Within DFT (r2SCAN), ScInS2 in P63/mmc is found to have a volume of 22.5 Å³ per atom.